First-principles data

| Formula | System | Method | Remark | ΔE_diss(0 K) [eV] |
|---|---|---|---|---|
| CF2Br2 → CF2Br + Br (gas phase) | - | r2SCAN-D4//ωB97X-D3(BJ) | not checked against measurements | 2.64 |
| unimolecular gas-phase decomposition of In(SH) to In + SH | - | PBE0-D3(BJ)//ωB97X-D3(BJ) | not checked against measurements | 3.19 |
| unimolecular gas-phase decomposition of Sr(O2CH) to Sr + O2CH | - | B2GP-PLYP-D3(BJ)//ωB97X-D3(BJ) | not checked against measurements | 4.86 |
| the gas-phase dissociation SnHEt → SnEt + H | - | ωB97M-V//ωB97X-D3(BJ) | not checked against measurements | 2.61 |
| gas-phase dissociation Sn(allyl)Me3 → SnMe3 + allyl | - | r2SCAN-D4//ωB97X-D3(BJ) | not checked against measurements | 2.01 |
| CH2Cl2 → CH2Cl + Cl (gas phase) | - | ωB97M-V//ωB97X-D3(BJ) | not checked against measurements | 3.36 |
| InBr3(CO) → InBr3 + CO (gas phase) | - | B2GP-PLYP-D3(BJ)//ωB97X-D3(BJ) | not checked against measurements | 0.32 |
| gas-phase dissociation AcOEt → OAc + C2H5 | parent molecule: ethyl acetate | PBE0-D3(BJ)//ωB97X-D3(BJ) | not checked against measurements | 3.56 |
| the gas-phase dissociation Ru(CO)3(N2) → Ru(CO)2(N2) + CO | - | B2GP-PLYP-D3(BJ)//ωB97X-D3(BJ) | not checked against measurements | 1.78 |
| gas-phase dissociation SbH2(OiPr) → SbH(OiPr) + H | - | r2SCAN-D4//ωB97X-D3(BJ) | not checked against measurements | 2.62 |
| Fe(CO)4(PH3) → Fe(CO)3(PH3) + CO (gas phase) | - | r2SCAN-D4//ωB97X-D3(BJ) | not checked against measurements; the double hybrid and the other functionals disagree; a ground state's spin is unsure | 1.88 |
| gas-phase dissociation InMe3(C2H4) → InMe2(C2H4) + CH3 | - | PBE0-D3(BJ)//ωB97X-D3(BJ) | not checked against measurements | 2.48 |
| gas-phase dissociation AlH(SiMe3) → Al(SiMe3) + H | - | B2GP-PLYP-D3(BJ)//ωB97X-D3(BJ) | not checked against measurements | 2.28 |
| TaF3Cl2 → TaF3Cl + Cl (gas phase) | - | CCSD(T)//ωB97X-D3(BJ) | not checked against measurements | 4.15 |
| the gas-phase dissociation Te(OH)(OiPr) → Te(OH) + OiPr | - | r2SCAN-D4//ωB97X-D3(BJ) | not checked against measurements | 2.29 |
| MoCl4I → MoCl3I + Cl (gas phase) | - | PBE0-D3(BJ)//ωB97X-D3(BJ) | not checked against measurements | 1.92 |
| the gas-phase dissociation c-C4H7F → C4H6F (SMILES F[C]1CCC1) + H | parent molecule: fluorocyclobutane | B2GP-PLYP-D3(BJ)//ωB97X-D3(BJ) | not checked against measurements | 4.14 |
| MoO2FCl → MoOFCl + O (gas phase) | - | CCSD(T)//ωB97X-D3(BJ) | not checked against measurements; some of this molecule's thresholds have a large triples correction | 6.28 |
| CrOCl2 → CrOCl + Cl (gas phase) | - | B2GP-PLYP-D3(BJ)//ωB97X-D3(BJ) | not checked against measurements; spin-contaminated | 4.00 |
| gas-phase dissociation SiCl2(OiPr) → SiCl(OiPr) + Cl | - | ωB97M-V//ωB97X-D3(BJ) | not checked against measurements | 2.57 |
| splitting of CaCl(g) into atomic calcium and atomic chlorine | - | CCSD(T)//ωB97X-D3(BJ) | not checked against measurements | 4.09 |
| AlH(SiH3) → AlH + SiH3 (gas phase) | - | ωB97M-V//ωB97X-D3(BJ) | not checked against measurements | 1.39 |
| gas-phase dissociation SnMe3(NCO) → SnMe2(NCO) + CH3 | - | ωB97M-V//ωB97X-D3(BJ) | not checked against measurements | 2.96 |
| gas-phase dissociation c-C6H12 → C6H11 (SMILES [CH]1CCCCC1) + H | parent molecule: cyclohexane | ωB97M-V//ωB97X-D3(BJ) | not checked against measurements | 4.17 |
| gas-phase dissociation SiMe2Cl → SiMeCl + CH3 | - | CCSD(T)//ωB97X-D3(BJ) | not checked against measurements | 2.36 |
| the gas-phase dissociation InMe(NiPr2) → In(NiPr2) + CH3 | - | B2GP-PLYP-D3(BJ)//ωB97X-D3(BJ) | not checked against measurements | 0.61 |
| the gas-phase dissociation SnF(NH2) → SnF + NH2 | - | B2GP-PLYP-D3(BJ)//ωB97X-D3(BJ) | not checked against measurements | 3.34 |
| gas-phase dissociation PCl2(OEt) → PCl(OEt) + Cl | - | B2GP-PLYP-D3(BJ)//ωB97X-D3(BJ) | not checked against measurements | 3.50 |
| gas-phase dissociation tBuF → tBu + F | parent molecule: tert-butyl fluoride | r2SCAN-D4//ωB97X-D3(BJ) | not checked against measurements | 4.75 |
| gas-phase dissociation SiMe2 → SiMe + CH3 | - | r2SCAN-D4//ωB97X-D3(BJ) | not checked against measurements | 2.91 |
| the gas-phase dissociation BiO → Bi + O | - | CCSD(T)//ωB97X-D3(BJ) | not checked against measurements | 3.62 |
| unimolecular gas-phase decomposition of In(SiH3) to In + SiH3 | - | B2GP-PLYP-D3(BJ)//ωB97X-D3(BJ) | not checked against measurements | 2.07 |